Relaxed structures from a DFT study of interstitial O near the interface of monoclinic HfO2(001) on amorphous SiO2

They can include metastable forms and reference structures, such as a clean host or a free molecule. Learned potentials proposed many of the starting structures, and made any amorphous part.

A periodic cell (Hf50O179Si39, net moment 2 μB), relaxed in r2SCAN:
268
Lattice="11.4649 0 0 0.1224 11.5557 0 0 0 26.6217" pbc="T T T"
O 0.531 4.083 0.043
O 10.488 1.839 0.094
O 2.879 8.647 0.081
O 7.935 8.845 0.108
O 3.445 11.323 0.079
O 1.169 6.736 0.191
O 6.146 4.166 0.293
O 2.776 2.299 0.504
O 9.645 5.298 0.526
O 0.585 9.314 0.502
O 7.447 0.256 0.616
O 5.458 7.015 0.745
Hf 5.673 11.407 0.683
Hf 3.548 6.785 0.94
Hf 9.992 9.021 0.97
Hf 0.776 2.236 1.213
Hf 7.755 4.495 1.231
Hf 9.12 0.79 1.394
Hf 4.723 3.196 1.379
Hf 2.405 10.101 1.542
Hf 0.133 5.587 1.575
O 3.607 4.904 1.74
Hf 6.823 7.99 1.672
O 1.188 0.316 1.766
O 8.305 2.691 1.798
O 5.854 9.73 1.883
O 10.631 7.359 1.995
O 5.471 1.45 2.356
O 10.129 10.693 2.392
O 0.913 3.776 2.534
O 7.748 6.168 2.455
O 3.29 8.357 2.557
O 10.812 1.751 2.732
O 8.614 8.672 2.717
O 6.294 4.025 2.815
O 1.676 6.278 2.813
O 3.859 10.972 2.766
O 3.545 2.859 3.224
O 10.33 5.121 3.227
O 8.141 0.563 3.278
O 1.248 9.74 3.265
O 5.888 7.583 3.49
Hf 0.212 0.007 3.647
Hf 7.143 2.299 3.68
Hf 2.619 4.624 3.691
Hf 9.495 6.974 3.705
Hf 4.836 9.354 3.741
Hf 3.974 1.058 4.021
Hf 10.86 3.357 4.148
Hf 1.774 7.936 4.122
Hf 8.668 10.306 4.091
Hf 6.319 5.691 4.168
O 1.937 0.792 4.398
O 6.655 10.034 4.449
O 8.855 3.043 4.497
O 4.322 5.395 4.468
O 11.228 7.561 4.557
O 5.867 1.318 5.027
O 10.55 10.554 5.039
O 1.311 3.639 5.093
O 8.223 5.931 5.111
O 3.65 8.251 5.152
O 11.15 1.472 5.331
O 4.373 10.728 5.34
O 6.601 3.784 5.38
O 2.064 6.081 5.41
O 8.95 8.389 5.368
O 3.596 2.046 5.899
O 1.364 8.973 5.915
O 8.281 11.3 5.922
O 10.499 4.383 5.957
O 5.958 6.591 6.05
Hf 1.593 1.738 6.28
Hf 8.48 4.057 6.344
Hf 10.852 8.62 6.337
Hf 6.28 10.961 6.291
Hf 3.928 6.357 6.373
Hf 9.906 0.418 6.704
Hf 5.319 2.749 6.711
Hf 3.109 9.654 6.738
Hf 0.776 5.064 6.782
Hf 7.703 7.346 6.784
O 2.138 11.446 7.032
O 8.97 2.237 7.124
O 4.366 4.533 7.133
O 6.715 9.122 7.092
O 11.318 6.857 7.229
O 10.883 10.277 7.638
O 6.213 1.048 7.651
O 1.655 3.353 7.705
O 8.579 5.652 7.767
O 4.007 7.955 7.761
O 0.101 1.291 7.944
O 4.782 10.52 7.926
O 7.018 3.627 7.992
O 2.447 5.918 8.038
O 9.353 8.193 8.028
O 8.829 0.083 8.516
O 4.281 2.431 8.537
O 2.009 9.299 8.503
O 11.157 4.708 8.621
O 6.67 7.034 8.682
Hf 7.914 1.874 8.9
Hf 5.668 8.807 8.938
Hf 1.089 11.113 8.871
Hf 3.324 4.208 8.973
Hf 10.233 6.515 9.067
Hf 4.707 0.597 9.28
Hf 0.163 2.893 9.368
Hf 7.103 5.205 9.435
Hf 9.383 9.832 9.351
Hf 2.497 7.555 9.451
O 2.709 0.25 9.661
O 7.395 9.536 9.718
O 9.639 2.439 9.864
O 5.096 4.89 9.858
O 0.532 7.102 9.916
O 6.594 0.837 10.247
O 11.264 10.125 10.198
O 2.027 3.172 10.298
O 8.967 5.382 10.404
O 4.433 7.731 10.389
O 0.462 0.989 10.539
O 7.335 3.291 10.534
O 5.138 10.229 10.508
O 2.831 5.599 10.636
O 9.691 7.918 10.723
O 4.32 1.614 11.069
O 2.114 8.841 11.105
O 8.971 10.954 11.132
O 11.256 3.865 11.259
Hf 2.315 1.205 11.524
O 6.716 6.11 11.52
Hf 9.218 3.623 11.591
Hf 4.71 5.916 11.632
Hf 7.063 10.455 11.598
Hf 0.118 8.25 11.706
Hf 6.134 2.19 11.792
Hf 10.754 11.533 11.827
Hf 3.858 9.463 11.898
Hf 1.557 4.587 12.032
Hf 8.418 7.023 12.37
O 7.529 8.753 12.364
O 3.032 11.142 12.351
O 5.008 3.847 12.491
O 1.466 6.878 12.569
O 11.005 9.833 12.707
O 9.643 1.652 12.793
O 2.539 2.883 12.842
O 7.213 0.663 12.876
O 7.61 3.068 13.049
O 4.01 7.712 13.006
O 0.703 0.661 13.136
O 9.36 4.929 13.096
O 5.465 10.496 13.084
O 10.489 7.068 13.165
O 3.289 5.391 13.276
Si 3.996 3.088 13.543
O 4.777 1.582 13.608
Si 8.253 1.7 13.645
Si 2.717 6.884 13.592
O 0.484 4.78 13.661
Si 10.595 5.583 13.939
Si 5.034 0.033 14.241
O 1.601 9.826 14.26
O 8.082 6.929 14.352
Si 0.841 11.297 14.458
O 10.793 11.047 15.043
O 3.872 3.501 15.055
O 2.292 7.405 15.07
O 3.935 11.005 15.083
O 8.206 1.669 15.27
O 6.141 0.238 15.389
O 10.414 5.4 15.542
Si 1.594 8.799 15.531
O 8.942 9.145 15.516
O 1.538 0.422 15.702
Si 8.229 7.686 15.75
O 11.502 8.649 15.925
Si 10.337 9.794 15.98
Si 6.891 1.383 16.23
Si 2.905 11.117 16.307
O 6 2.741 16.414
O 6.767 7.862 16.397
Si 4.606 3.584 16.478
O 2.418 9.601 16.69
O 4.779 5.165 16.751
O 9.05 6.945 16.97
Si 10.265 5.887 17.074
O 3.544 2.977 17.523
O 10.217 10.34 17.481
O 3.429 0.322 17.564
O 0.17 6.596 17.568
O 4.575 7.716 17.644
O 7.202 0.789 17.701
Si 6.086 8.323 17.77
Si 4.21 6.151 17.91
O 6.32 9.91 17.857
O 2.632 5.989 18.111
O 10.014 4.726 18.222
Si 3.084 1.693 18.371
O 1.505 1.709 18.677
Si 7.031 11.086 18.712
Si 1.221 6.384 18.77
Si 10.066 10.59 19.055
O 4.993 5.659 19.237
O 6.663 7.7 19.17
O 10.744 0.38 19.439
O 8.469 10.691 19.369
O 1.373 7.734 19.627
O 3.972 1.731 19.702
Si 10.718 4.403 19.682
O 0.665 5.199 19.719
Si 0.387 1.481 19.833
O 10.764 9.381 19.884
O 5.943 11.381 19.87
O 11.019 2.849 19.961
Si 6.153 6.436 20.04
O 7.396 5.462 20.32
O 1.82 10.156 20.449
Si 0.744 8.934 20.482
Si 4.821 0.787 20.692
O 9.809 4.875 20.94
O 1.19 1.033 21.191
O 5.848 1.715 21.513
O 5.469 6.827 21.47
O 3.68 0.002 21.573
Si 8.338 5.021 21.559
Si 2.192 11.263 21.589
O 5.229 4.199 21.973
O 0.547 8.498 22.035
O 7.758 3.599 22.146
Si 6.255 3.006 22.37
Si 5.037 5.703 22.555
O 8.296 6.193 22.702
O 1.679 10.652 23.024
O 3.537 5.82 23.086
O 3.802 8.5 23.085
Si 0.744 9.345 23.398
O 6.064 2.487 23.902
O 5.995 5.829 23.853
Si 7.387 6.603 23.999
O 10.766 9.796 23.953
O 10.127 0.693 24.318
O 1.7 4.684 24.349
O 7.115 8.166 24.257
O 11.233 2.982 24.405
O 8.269 10.417 24.495
O 3.531 1.433 24.578
Si 3.211 5.177 24.551
O 1.343 8.415 24.581
O 10.698 5.497 24.749
Si 9.801 10.76 24.797
Si 4.807 2.434 24.896
O 4.133 3.892 24.927
Si 0.324 4.357 25.055
Si 11.088 1.607 25.195
O 8.132 6.019 25.322
Si 7.264 9.416 25.294
O 1.124 1.067 25.659
O 3.445 6.234 25.692
O 5.931 10.2 25.715
Si 9.68 6.213 25.776
Si 2.757 1.094 25.967
O 10.132 7.724 25.997
Si 1.379 8.221 26.182
O 5.214 1.832 26.366
O 9.969 10.768 26.416

A periodic cell (Hf50O179Si39, charge -1, net moment 1 μB), relaxed in r2SCAN:
268
Lattice="11.4649 0 0 0.1224 11.5557 0 0 0 26.6217" pbc="T T T"
O 0.569 4.087 0.04
O 10.499 1.855 0.096
O 2.885 8.65 0.051
O 7.96 8.864 0.11
O 3.459 11.342 0.082
O 1.206 6.732 0.218
O 6.167 4.167 0.288
O 2.81 2.312 0.511
O 9.661 5.288 0.519
O 0.599 9.31 0.5
O 7.465 0.269 0.608
Hf 5.689 11.428 0.646
O 5.48 7.032 0.728
Hf 3.568 6.785 0.908
Hf 10.007 9.021 0.971
Hf 0.795 2.232 1.208
Hf 7.77 4.5 1.232
Hf 4.725 3.194 1.325
Hf 9.137 0.791 1.39
Hf 2.417 10.1 1.524
Hf 0.146 5.582 1.575
O 3.628 4.913 1.739
Hf 6.832 8.014 1.662
O 1.201 0.314 1.771
O 8.32 2.695 1.802
O 5.861 9.75 1.885
O 10.645 7.357 2.004
O 5.474 1.466 2.321
O 7.76 6.18 2.448
O 10.141 10.695 2.404
O 0.921 3.774 2.534
O 3.294 8.358 2.544
O 10.827 1.749 2.734
O 8.625 8.676 2.722
O 6.311 4.035 2.813
O 1.674 6.268 2.835
O 3.853 10.971 2.777
O 3.55 2.857 3.207
O 10.333 5.116 3.227
O 8.142 0.561 3.275
O 1.256 9.736 3.261
O 5.89 7.584 3.479
Hf 0.222 0.001 3.647
Hf 7.149 2.304 3.668
Hf 2.634 4.62 3.685
Hf 9.503 6.973 3.703
Hf 4.84 9.358 3.734
Hf 3.978 1.065 4.008
Hf 10.869 3.355 4.146
Hf 1.78 7.935 4.118
Hf 8.676 10.309 4.092
Hf 6.326 5.697 4.157
O 1.944 0.791 4.403
O 8.862 3.037 4.498
O 4.331 5.389 4.474
O 6.662 10.026 4.455
O 11.235 7.558 4.565
O 5.869 1.316 5.013
O 10.556 10.551 5.047
O 1.319 3.637 5.093
O 8.227 5.927 5.107
O 3.654 8.248 5.148
O 11.157 1.468 5.339
O 4.38 10.723 5.348
O 6.607 3.78 5.38
O 2.074 6.078 5.424
O 8.957 8.384 5.376
O 3.601 2.05 5.893
O 1.37 8.972 5.919
O 8.286 11.299 5.926
O 10.506 4.379 5.959
O 5.965 6.595 6.046
Hf 1.6 1.732 6.282
Hf 8.486 4.05 6.341
Hf 10.858 8.614 6.344
Hf 6.285 10.953 6.292
Hf 3.937 6.352 6.377
Hf 9.912 0.411 6.711
Hf 5.325 2.746 6.706
Hf 3.115 9.648 6.74
Hf 0.783 5.058 6.784
Hf 7.709 7.341 6.785
O 2.145 11.441 7.039
O 8.971 2.228 7.126
O 4.378 4.53 7.142
O 6.723 9.12 7.102
O 11.326 6.852 7.237
O 6.216 1.044 7.648
O 10.889 10.27 7.648
O 1.661 3.345 7.707
O 8.582 5.648 7.761
O 4.012 7.951 7.763
O 4.788 10.513 7.937
O 0.106 1.282 7.955
O 7.021 3.62 7.992
O 9.358 8.188 8.039
O 2.456 5.908 8.054
O 8.831 0.072 8.525
O 4.283 2.422 8.534
O 2.016 9.292 8.514
O 11.162 4.698 8.622
O 6.67 7.025 8.684
Hf 7.91 1.864 8.902
Hf 5.674 8.801 8.948
Hf 1.093 11.106 8.884
Hf 3.33 4.2 8.983
Hf 10.237 6.506 9.073
Hf 4.707 0.593 9.287
Hf 0.169 2.886 9.373
Hf 7.101 5.196 9.436
Hf 9.389 9.824 9.368
Hf 2.503 7.548 9.462
O 2.71 0.25 9.667
O 7.398 9.531 9.732
O 9.641 2.43 9.853
O 5.096 4.868 9.876
O 0.539 7.082 9.93
O 11.271 10.118 10.212
O 6.592 0.829 10.255
O 2.033 3.165 10.303
O 8.967 5.363 10.388
O 4.439 7.722 10.393
O 7.331 3.277 10.535
O 5.141 10.221 10.524
O 0.464 0.98 10.563
O 2.839 5.591 10.661
O 9.698 7.903 10.732
O 4.319 1.615 11.071
O 2.121 8.815 11.122
O 8.982 10.933 11.158
O 11.261 3.849 11.26
Hf 2.32 1.198 11.541
O 6.715 6.092 11.515
Hf 9.215 3.596 11.581
Hf 7.064 10.448 11.618
Hf 4.711 5.895 11.658
Hf 0.124 8.221 11.728
Hf 6.126 2.184 11.811
Hf 3.868 9.446 11.913
Hf 10.772 11.51 11.861
Hf 1.561 4.572 12.048
O 3.026 11.123 12.343
Hf 8.408 7.004 12.374
O 7.514 8.737 12.37
O 5.008 3.842 12.542
O 1.472 6.866 12.61
O 11.025 9.803 12.724
O 9.646 1.639 12.796
O 7.216 0.658 12.875
O 2.544 2.875 12.852
O 7.617 3.058 13.045
O 4.027 7.676 13.002
O 9.352 4.919 13.056
O 5.447 10.491 13.114
O 0.714 0.648 13.177
O 10.48 7.046 13.181
O 3.285 5.367 13.316
O 4.781 1.578 13.611
Si 3.986 3.08 13.595
Si 2.731 6.87 13.624
Si 8.256 1.693 13.655
O 0.472 4.757 13.662
Si 10.574 5.549 13.932
Si 5.034 0.036 14.275
O 8.041 6.861 14.335
O 1.638 9.839 14.297
Si 0.869 11.302 14.517
O 3.798 3.415 15.125
O 2.347 7.422 15.097
O 10.817 11.017 15.073
O 3.934 11.078 15.152
O 8.217 1.679 15.275
O 6.181 0.236 15.374
O 9.012 9.05 15.381
O 10.337 5.3 15.511
Si 1.649 8.816 15.572
Si 8.24 7.646 15.719
O 1.537 0.429 15.774
O 0.096 8.631 15.962
Si 10.349 9.73 15.962
Si 6.894 1.392 16.241
O 5.993 2.747 16.375
O 6.8 7.899 16.374
Si 2.924 11.162 16.407
Si 4.576 3.543 16.539
O 4.735 5.14 16.738
O 2.46 9.62 16.731
O 9.062 6.906 16.937
Si 10.236 5.799 17.046
O 0.192 6.436 17.481
O 10.079 10.205 17.457
O 4.602 7.716 17.59
O 3.438 0.336 17.679
O 7.18 0.818 17.71
O 3.611 2.941 17.666
Si 6.094 8.371 17.737
O 6.292 9.959 17.792
Si 4.241 6.161 17.904
O 9.954 4.655 18.196
O 2.666 6.034 18.158
Si 3.144 1.679 18.585
Si 1.189 6.25 18.738
Si 6.956 11.12 18.73
O 1.53 1.708 18.785
Si 9.963 10.511 19.029
O 6.682 7.769 19.137
O 5.077 5.689 19.201
O 10.743 0.259 19.308
O 8.396 10.706 19.366
Si 10.693 4.292 19.634
O 0.705 4.959 19.58
O 1.11 7.542 19.677
Si 0.318 1.386 19.819
O 3.982 1.739 19.93
O 10.876 2.723 19.928
O 10.523 9.243 19.881
O 5.879 11.352 19.864
Si 6.205 6.502 20.021
O 7.483 5.575 20.308
O 1.52 9.997 20.377
Si 0.487 8.773 20.489
Si 4.892 0.715 20.925
O 9.884 4.912 20.9
O 6.154 1.919 21.14
O 0.998 0.881 21.212
O 3.587 11.268 21.196
O 5.496 6.886 21.438
Si 8.422 5.113 21.542
Si 2.043 11.092 21.468
O 5.298 4.262 21.907
O 0.335 8.364 22.061
Si 6.353 3.052 22.223
O 7.845 3.738 22.187
O 5.133 0.368 22.529
Si 5.087 5.739 22.511
O 8.4 6.302 22.678
O 1.617 10.481 22.949
O 3.594 5.843 23.074
Si 0.651 9.243 23.383
O 6.074 2.512 23.759
O 6.057 5.885 23.802
Si 7.45 6.645 23.96
O 10.716 9.755 24
O 10.171 0.691 24.324
O 1.748 4.679 24.336
O 7.17 8.202 24.252
O 11.263 2.992 24.406
Si 3.269 5.164 24.514
O 8.259 10.489 24.536
O 3.497 1.462 24.553
O 1.284 8.335 24.574
Si 4.841 2.405 24.773
O 10.75 5.51 24.756
Si 9.803 10.779 24.816
O 4.19 3.883 24.889
Si 0.374 4.363 25.048
Si 11.113 1.622 25.198
O 8.17 6.033 25.291
Si 7.28 9.441 25.291
O 1.14 1.091 25.699
O 3.48 6.202 25.685
O 5.929 10.177 25.734
Si 9.707 6.207 25.768
Si 2.787 1.118 25.957
O 10.16 7.713 26.023
Si 1.379 8.208 26.172
O 5.241 1.823 26.278
O 9.985 10.786 26.439

A periodic cell (Hf50O179Si39, net moment 2 μB), relaxed in r2SCAN:
268
Lattice="11.4649 0 0 0.1224 11.5557 0 0 0 26.6217" pbc="T T T"
O 0.534 4.078 0.041
O 10.482 1.836 0.094
O 2.869 8.64 0.075
O 7.93 8.849 0.109
O 3.444 11.323 0.083
O 1.168 6.729 0.199
O 6.151 4.165 0.291
O 2.78 2.301 0.502
O 9.64 5.29 0.519
O 0.58 9.309 0.512
O 7.441 0.252 0.618
O 5.449 7.018 0.744
Hf 5.664 11.409 0.696
Hf 3.539 6.779 0.944
Hf 9.988 9.015 0.975
Hf 0.773 2.229 1.213
Hf 7.756 4.488 1.236
Hf 9.115 0.782 1.395
Hf 4.723 3.193 1.369
Hf 2.402 10.095 1.541
Hf 0.13 5.579 1.577
O 3.612 4.898 1.745
Hf 6.819 7.985 1.671
O 1.189 0.312 1.768
O 8.304 2.683 1.801
O 5.856 9.727 1.887
O 10.628 7.35 1.997
O 5.468 1.449 2.344
O 10.127 10.687 2.396
O 0.911 3.769 2.534
O 7.746 6.163 2.455
O 3.287 8.354 2.556
O 10.81 1.744 2.732
O 8.612 8.665 2.719
O 6.293 4.019 2.815
O 1.677 6.269 2.813
O 3.861 10.967 2.762
O 3.543 2.851 3.22
O 10.325 5.111 3.225
O 8.136 0.554 3.279
O 1.248 9.735 3.268
O 5.884 7.575 3.49
Hf 0.21 0 3.649
Hf 7.143 2.293 3.681
Hf 2.619 4.614 3.692
Hf 9.493 6.967 3.707
Hf 4.835 9.347 3.741
Hf 3.971 1.053 4.02
Hf 10.859 3.349 4.149
Hf 1.773 7.929 4.124
Hf 8.666 10.298 4.093
Hf 6.317 5.684 4.168
O 1.937 0.784 4.399
O 8.854 3.034 4.498
O 4.321 5.383 4.471
O 6.654 10.024 4.451
O 11.228 7.551 4.557
O 5.864 1.309 5.023
O 10.549 10.545 5.04
O 1.311 3.63 5.093
O 8.222 5.921 5.112
O 3.649 8.241 5.152
O 11.149 1.463 5.331
O 4.371 10.72 5.34
O 6.601 3.775 5.381
O 2.063 6.072 5.412
O 8.949 8.38 5.369
O 3.595 2.04 5.897
O 1.364 8.964 5.916
O 8.279 11.291 5.924
O 10.499 4.374 5.957
O 5.957 6.582 6.05
Hf 1.592 1.729 6.281
Hf 8.479 4.047 6.346
Hf 10.851 8.61 6.338
Hf 6.279 10.95 6.292
Hf 3.928 6.346 6.375
Hf 9.906 0.408 6.705
Hf 5.319 2.74 6.711
Hf 3.109 9.643 6.739
Hf 0.776 5.053 6.783
Hf 7.703 7.335 6.786
O 2.139 11.436 7.032
O 8.969 2.227 7.123
O 4.369 4.524 7.137
O 6.714 9.111 7.093
O 11.319 6.847 7.229
O 6.213 1.038 7.65
O 10.883 10.266 7.638
O 1.655 3.342 7.706
O 8.579 5.641 7.769
O 4.007 7.944 7.763
O 0.102 1.281 7.943
O 4.783 10.509 7.927
O 7.017 3.616 7.993
O 2.448 5.905 8.042
O 9.353 8.182 8.026
O 8.83 0.073 8.517
O 4.279 2.418 8.535
O 2.011 9.287 8.505
O 11.157 4.697 8.621
O 6.668 7.021 8.683
Hf 7.912 1.863 8.902
Hf 5.669 8.795 8.94
Hf 1.092 11.104 8.871
Hf 3.325 4.196 8.977
Hf 10.234 6.505 9.066
Hf 4.707 0.586 9.282
Hf 0.165 2.882 9.369
Hf 7.101 5.193 9.438
Hf 9.385 9.82 9.35
Hf 2.501 7.543 9.453
O 2.711 0.238 9.662
O 7.395 9.527 9.714
O 9.639 2.432 9.86
O 5.097 4.868 9.868
O 0.535 7.089 9.915
O 6.593 0.826 10.248
O 11.267 10.113 10.197
O 2.028 3.159 10.3
O 8.966 5.375 10.408
O 4.436 7.716 10.392
O 0.463 0.978 10.537
O 7.335 3.279 10.536
O 5.139 10.216 10.51
O 2.836 5.584 10.644
O 9.695 7.909 10.717
O 4.32 1.609 11.068
O 2.118 8.826 11.109
O 8.973 10.938 11.132
O 11.258 3.853 11.258
Hf 2.318 1.192 11.527
O 6.715 6.093 11.52
Hf 9.22 3.61 11.591
Hf 4.711 5.896 11.642
Hf 7.064 10.442 11.597
Hf 0.124 8.234 11.705
Hf 6.131 2.181 11.798
Hf 10.759 11.516 11.824
Hf 3.864 9.445 11.902
Hf 1.56 4.57 12.037
O 3.041 11.128 12.35
Hf 8.423 7.007 12.355
O 7.528 8.735 12.353
O 5.009 3.83 12.523
O 1.472 6.859 12.57
O 11.008 9.816 12.705
O 9.648 1.639 12.781
O 2.54 2.867 12.848
O 7.216 0.65 12.87
O 7.615 3.055 13.047
O 4.014 7.686 13.005
O 0.71 0.646 13.13
O 9.362 4.913 13.096
O 5.468 10.478 13.087
O 10.494 7.05 13.153
O 3.288 5.367 13.294
O 4.772 1.56 13.61
Si 8.26 1.685 13.635
Si 3.989 3.067 13.57
Si 2.719 6.863 13.597
O 0.484 4.761 13.663
Si 10.596 5.571 13.937
Si 5.033 0.013 14.246
O 8.096 6.913 14.338
O 1.609 9.813 14.253
Si 0.851 11.285 14.454
O 10.801 11.037 15.034
O 3.84 3.435 15.097
O 2.295 7.39 15.072
O 3.943 10.976 15.097
O 8.225 1.651 15.258
O 6.15 0.227 15.381
O 10.421 5.401 15.54
Si 1.589 8.783 15.522
O 8.932 9.144 15.495
O 1.548 0.41 15.697
Si 8.233 7.677 15.732
O 11.492 8.623 15.888
Si 10.336 9.776 15.957
Si 6.905 1.375 16.213
Si 2.904 11.098 16.314
O 6.022 2.734 16.394
O 6.765 7.826 16.37
Si 4.608 3.542 16.507
O 2.398 9.584 16.69
O 4.765 5.13 16.754
O 9.061 6.958 16.959
Si 10.272 5.897 17.07
O 10.23 10.305 17.464
O 3.429 0.281 17.578
O 3.619 2.92 17.611
O 0.177 6.601 17.57
O 4.576 7.7 17.616
O 7.227 0.779 17.681
Si 6.086 8.31 17.735
O 6.338 9.899 17.788
Si 4.213 6.137 17.903
O 2.636 5.984 18.118
O 10.009 4.739 18.217
Si 3.132 1.627 18.446
O 1.542 1.69 18.729
Si 7.054 11.059 18.66
Si 1.225 6.38 18.773
Si 10.074 10.572 19.034
O 5.008 5.667 19.231
O 6.657 7.721 19.151
O 8.475 10.665 19.341
O 10.742 0.371 19.4
O 1.373 7.726 19.639
Si 10.715 4.404 19.672
O 0.668 5.189 19.713
Si 0.372 1.475 19.832
O 3.996 1.579 19.779
O 5.942 11.326 19.809
O 10.998 2.844 19.931
O 10.753 9.366 19.881
Si 6.153 6.464 20.036
O 7.405 5.504 20.328
Si 0.726 8.919 20.491
O 1.785 10.155 20.475
Si 4.879 0.664 20.824
O 9.819 4.89 20.935
O 1.097 1.025 21.231
O 5.927 1.855 21.331
O 5.459 6.868 21.457
O 3.588 0.013 21.649
Si 8.356 5.075 21.562
Si 2.116 11.269 21.623
O 5.224 4.244 21.964
O 0.521 8.471 22.041
O 6.098 11.33 22.05
O 7.768 3.673 22.19
Si 6.267 3.066 22.34
Si 5.031 5.748 22.547
O 8.324 6.259 22.692
O 1.611 10.628 23.049
O 3.54 5.863 23.097
Si 0.685 9.317 23.41
O 6.018 2.427 23.818
O 6.011 5.862 23.83
Si 7.401 6.637 23.988
O 10.7 9.758 23.952
O 10.14 0.68 24.316
O 1.708 4.67 24.343
O 7.108 8.195 24.257
O 11.232 2.977 24.406
Si 3.217 5.176 24.54
O 8.24 10.457 24.518
O 3.509 1.429 24.572
O 1.302 8.396 24.588
O 10.707 5.496 24.749
Si 9.782 10.761 24.803
Si 4.797 2.42 24.865
O 4.155 3.892 24.882
Si 0.331 4.352 25.053
Si 11.087 1.604 25.197
O 8.138 6.035 25.306
Si 7.251 9.435 25.305
O 1.12 1.067 25.673
O 3.445 6.205 25.706
O 5.909 10.2 25.726
Si 9.683 6.21 25.772
Si 2.755 1.093 25.97
O 10.135 7.719 26.006
Si 1.366 8.213 26.187
O 5.217 1.834 26.338
O 9.966 10.764 26.421
